Ca2Ir4Ge3As (P-4m2)
functional: r2SCAN
⟨q_Bader⟩(Ca): 1.45 e
⟨q_Bader⟩(Ir): -0.99 e
⟨q_Bader⟩(Ge): 0.36 e
⟨q_Bader⟩(As): 0.01 e

KPuBr₅ (C2/c, monoclinic)
functional: r2SCAN+U
K 3p orbital occupancy per atom: 6.0
K 3p-band center vs. VBM (occupied states): -12.21 eV
Pu 6d orbital occupancy per atom: 2.3
Pu 5f orbital occupancy per atom: 4.9
Pu 5f-band center vs. VBM (occupied states): -1.87 eV
Br 4p orbital occupancy per atom: 5.3

C₁₈H₁₂CuN₆S₄ (P1̄, triclinic)
functional: r2SCAN+rVV10
electron effective mass along a direction 6° from [001]: 11 m_e
electron effective mass along a direction 11° from [100]: 20 m_e

GeVF₄ (Pmn2₁, orthorhombic)
functional: r2SCAN+U
magnitude of CQ(V): 5.05 MHz
highest V NQR frequency: 1.05 MHz

SrMnC (P4/nmm)
functional: r2SCAN+rVV10
hyperbolic window width: 0.00 eV
average interband contribution to Im(ε) in the 800–2500 nm range: 23

NaNiF3 (Pnma)
functional: r2SCAN+U
Néel temperature TN: 109 K
mean-field ordering temperature: 152 K
Weiss temperature θW: -155 K
bandwidth of the spin-wave dispersion: 40 meV
maximum magnon velocity v_max: 14 km s⁻¹
measured: Néel temperature 149 K (orthorhombic distorted perovskite), Curie-Weiss temperature -280 K (orthorhombic)

Sr6Bi2PS (P21/c)
functional: r2SCAN+rVV10
total ms (with SOC): 0.97 μB per formula unit

RbGdMnS₃ (Cmcm, orthorhombic)
functional: HSE06
calculated VBM–CBM gap: 3.05 eV

Ti8C3N (P63mc)
functional: r2SCAN
G: 86.9 GPa
Young's modulus: 222 GPa
negative ratio of transverse to axial strain: 0.28
crystallographic density Dx: 4.62 g/cm^3
bulk modulus of elasticity: 164 GPa
Ranganathan–Ostoja-Starzewski anisotropy index: 0.24

Sc₂ZrSnN (P4/mmm, tetragonal)
functional: r2SCAN
volume-normalised absorption cross-section of a small spherical particle in water over 400–700 nm: 17 μm²/μm³
volume-normalised absorption cross-section of a small spherical particle in water over 700–1350 nm: 6.0 μm²/μm³

CsAgTiCl₆ (P312, trigonal)
functional: r2SCAN+rVV10 shifted to the HSE06 gap
index of refraction at 589 nm for light polarized perpendicular to the c-axis: 2.05
n (E ∥ c, λ = 589 nm): 1.84

BaSr₂RhO₆ (P2₁/c, monoclinic)
functional: r2SCAN
stiffness matrix element C11: 151 GPa
stiffness matrix element C12: 87.5 GPa
stiffness matrix element C13: 71.2 GPa
stiffness matrix element C22: 171 GPa
stiffness matrix element C23: 48.4 GPa
stiffness matrix element C33: 136 GPa